We ran r²SCAN on CuPbY [P6_3mc, hexagonal] and found that its incompressibility is 77 GPa.
We ran r²SCAN+rVV10 on NpH2Br6 [Pnnm] and found that its minimum H–Br interatomic distance is 1.71 Å and its minimum Np–Br interatomic distance is 2.65 Å.